Simulation summary

- Mg2SiO4 (Fd-3m), +2% biaxial strain in the (110) plane: HSE06 theoretical Eg (direct) 6.571 eV [lab value: unstrained Mg2SiO4 (forsterite, Pnma): band gap = 8.8 eV (298 K, approximate value)]
- Sn2GeSiO8 (Imm2): PBE0 theoretical Eg (direct) 4.302 eV